Computed values

Calculations on TiAg (C2/m) with EAM (force field) yield a ΔE$_{mix}$ vs. P63/mmc Ti and P63/mmc Ag of -9.801 meV atom⁻¹.